Simulation summary

ScFe2Al4 in I4/mmm, No. 139, neutral antisite Sc on the Al sublattice, 28-atom cell | DFT (r2SCAN) | mean outward shift of the defect site's first shell of neighbours: 0.079 Å | largest shift of a host atom: 0.192 Å
TiTaCr4 in F-43m, No. 216, neutral antisite Ti on the Cr sublattice, 24-atom cell | DFT (r2SCAN) | mean outward shift of the defect site's first shell of neighbours: 0.050 Å | largest shift of a host atom: 0.054 Å
RbSnCl2I in P-1, No. 2, neutral vacant Cl site, 30-atom cell | hybrid DFT (HSE06) | mean outward shift of the defect site's first shell of neighbours: 1.027 Å | largest shift of a host atom: 1.081 Å
Sc4Sb2PS in P2/m, neutral Sb vacancy (site 1 of 2), 32-atom cell | DFT (r2SCAN) | mean outward shift of the defect site's first shell of neighbours: 0.035 Å | largest shift of a host atom: 0.049 Å
AgZn5 in P-62m, No. 189, neutral antisite Zn on the Ag sublattice, 36-atom cell | DFT (r2SCAN) | mean outward shift of the defect site's first shell of neighbours: -0.033 Å | largest shift of a host atom: 0.057 Å
TiMn2Sb in Fm-3m, No. 225, neutral vacant Mn site, 32-atom cell | DFT (r2SCAN) (remark: doubtful) | mean outward shift of the defect site's first shell of neighbours: -0.053 Å | largest shift of a host atom: 0.090 Å
Hf3Co2Ga4 in P3, No. 143, neutral antisite Ga on the Hf sublattice, 27-atom cell | DFT (r2SCAN) | mean outward shift of the defect site's first shell of neighbours: -0.013 Å | largest shift of a host atom: 0.112 Å
ScZr3Pd12 in P4/mmm, No. 123, neutral antisite Zr on the Pd sublattice (site 1 of 5), 32-atom cell | DFT (r2SCAN) | mean outward shift of the defect site's first shell of neighbours: 0.018 Å | largest shift of a host atom: 0.059 Å
W2RuCuAl4 in Pmm2, neutral Cu-on-Al antisite (next to 8 Al and 4 W), 32-atom cell | DFT (r2SCAN) | mean outward shift of the defect site's first shell of neighbours: -0.022 Å | largest shift of a host atom: 0.076 Å
VFe6Ir in P4/mmm, No. 123, neutral antisite Ir on the Fe sublattice (site 2 of 3), 32-atom cell | DFT (r2SCAN) (remark: doubtful) | mean outward shift of the defect site's first shell of neighbours: 0.044 Å | largest shift of a host atom: 0.044 Å
VB3 in C2/m, No. 12, neutral vacant vanadium site, 24-atom cell | DFT (r2SCAN) | mean outward shift of the defect site's first shell of neighbours: -0.043 Å | largest shift of a host atom: 0.099 Å
Au3Ag2 in P4/m, No. 83, neutral vacant Au site (next to 4 Ag and 8 Au), 30-atom cell | DFT (r2SCAN) | mean outward shift of the defect site's first shell of neighbours: -0.045 Å | largest shift of a host atom: 0.062 Å
RuO2 in P42/mnm, No. 136, neutral vacant Ru site, 24-atom cell | DFT (PBEsol) | mean outward shift of the defect site's first shell of neighbours: 0.191 Å | largest shift of a host atom: 0.232 Å
SrNiGe2 in P2/m, No. 10, neutral antisite Ni on the Ge sublattice (site 2 of 3), 32-atom cell | DFT (r2SCAN) | mean outward shift of the defect site's first shell of neighbours: 0.088 Å | largest shift of a host atom: 0.292 Å
YHfCo4 in F-43m, No. 216, neutral vacant Co site, 24-atom cell | DFT (r2SCAN) | mean outward shift of the defect site's first shell of neighbours: 0.044 Å | largest shift of a host atom: 0.227 Å
Ba2SnBiO6 in Fm-3m, neutral Sn-on-Bi antisite, 40-atom cell | DFT (r2SCAN) | mean outward shift of the defect site's first shell of neighbours: -0.085 Å | largest shift of a host atom: 0.085 Å
Rb2LiCdF6 in Fm-3m, No. 225, neutral antisite Li on the Cd sublattice, 40-atom cell | DFT (r2SCAN) | mean outward shift of the defect site's first shell of neighbours: -0.006 Å | largest shift of a host atom: 0.107 Å
Y3Cu2Ga9 in C2/m, No. 12, neutral vacant Ga site (6-fold site), 28-atom cell | DFT (PBEsol) | mean outward shift of the defect site's first shell of neighbours: -0.290 Å | largest shift of a host atom: 0.763 Å
ordered AgSn0.5Ge0.5Br3 in R3, No. 146, neutral vacant Ge site, 40-atom cell | DFT (PBEsol) | mean outward shift of the defect site's first shell of neighbours: -0.037 Å
CoNi in Pmmn, No. 59, neutral vacant Co site (next to 4 Co and 8 Ni), 24-atom cell | DFT (r2SCAN) | mean outward shift of the defect site's first shell of neighbours: -0.021 Å | largest shift of a host atom: 0.050 Å
PdRh2S4 in I41/amd, neutral Rh-on-S antisite, 28-atom cell | DFT (r2SCAN) | mean outward shift of the defect site's first shell of neighbours: 0.121 Å | largest shift of a host atom: 0.290 Å
YPd9In2 in P4/mmm, No. 123, neutral vacant Pd site (site 2 of 4), 24-atom cell | DFT (r2SCAN) | mean outward shift of the defect site's first shell of neighbours: -0.030 Å | largest shift of a host atom: 0.056 Å
Ba3Sr3Ca8 in P-1, neutral Ba-on-Ca antisite (next to 4 Ba, 6 Ca and 2 Sr), 28-atom cell | DFT (r2SCAN) | mean outward shift of the defect site's first shell of neighbours: 0.075 Å | largest shift of a host atom: 0.101 Å
Hf3Rh3Ni2B in P-62m, neutral Ni vacancy, 27-atom cell | DFT (r2SCAN) | mean outward shift of the defect site's first shell of neighbours: -0.034 Å | largest shift of a host atom: 0.075 Å
In6AlP2As5 in Cm, No. 8, neutral antisite Al on the P sublattice (next to 4 In), 42-atom cell | DFT (r2SCAN) | mean outward shift of the defect site's first shell of neighbours: 0.076 Å | largest shift of a host atom: 0.110 Å
KAuHgS2 in P-1, neutral S vacancy (site 1 of 2), 30-atom cell | DFT (PBEsol) | mean outward shift of the defect site's first shell of neighbours: -0.356 Å | largest shift of a host atom: 0.769 Å
Y5Sc3Sb8 in R-3m, No. 166, neutral vacant Y site (site 2 of 3), 32-atom cell | DFT (r2SCAN) | mean outward shift of the defect site's first shell of neighbours: -0.080 Å | largest shift of a host atom: 0.081 Å
WPt6In in P4/mmm, No. 123, neutral antisite W on the In sublattice, 32-atom cell | DFT (r2SCAN) | mean outward shift of the defect site's first shell of neighbours: -0.073 Å | largest shift of a host atom: 0.094 Å
PdAu9Ag2 in P4/mmm, No. 123, neutral vacant Au site (site 3 of 4), 24-atom cell | DFT (r2SCAN) (remark: doubtful: the cell, or its vacuum, may be too small for this result) | mean outward shift of the defect site's first shell of neighbours: -0.029 Å
CdZrF6 in Fm-3m, No. 225, neutral vacant Zr site, 32-atom cell | DFT (r2SCAN) | mean outward shift of the defect site's first shell of neighbours: 0.205 Å | largest shift of a host atom: 0.205 Å
ordered Ba0.5Sr0.5Zn in R3m, No. 160, neutral vacant Zn site (site 1 of 2), 28-atom cell | DFT (r2SCAN) | mean outward shift of the defect site's first shell of neighbours: 0.168 Å | largest shift of a host atom: 0.169 Å
Ba4Sc3O10 in I4/mmm, neutral O vacancy (site 2 of 4), 34-atom cell | DFT (r2SCAN) | mean outward shift of the defect site's first shell of neighbours: 0.211 Å | largest shift of a host atom: 0.224 Å